Measurements on MgAl2O4 (Fd-3m) find an electronic permittivity of 2.95 (square of refractive index, labelled sodium D line). DFT-r2SCAN predicts that rhombohedral MgAl₂O₄ [R3̄m, no. 166] has an ion-clamped dielectric constant (r²SCAN) of 2.93.
DFT-r2SCAN predicts that monoclinic Na₁₅Sn₄ReO₁₈F₂ [P2, no. 3] has an ion-clamped dielectric constant (r²SCAN) of 3.18.
DFT-r2SCAN predicts that orthorhombic ZnAl₂S₄ [Cmc2₁, no. 36] has an ion-clamped dielectric constant (r²SCAN) of 4.23.
DFT-r2SCAN predicts that tetragonal Bi₂O₃ [P4₂/m, no. 84] has an ion-clamped dielectric constant (r²SCAN) of 5.68.